First-principles data

compound	system	functional	remark	total energy difference with respect to the Pca2_1 ferroelectric film [meV per formula unit]
Pca2₁ ZrO₂ with 6.25% Ce on the cation sites	in-plane lattice fixed to the polar phase's (111) plane at -2% biaxial strain, most stable orientation of this phase, one Zr₃₀Ce₂O₆₄ special quasirandom structure	HSE06 on r2SCAN+rVV10 geometries	not checked against measurements	-0.3
P42/nmc-phase Hf₀.₅Zr₀.₅O₂ whose cation sites are 6.25% Y and whose O sites are 1.56% vacant, the vacancies compensating the dopant	in-plane lattice fixed to the polar phase's (111) plane at 0% biaxial strain, most stable orientation of this phase, one Hf₁₅Zr₁₅Y₂O₆₃ special quasirandom structure	LDA	the same calculation in r2SCAN+rVV10 missed its lab check	5.2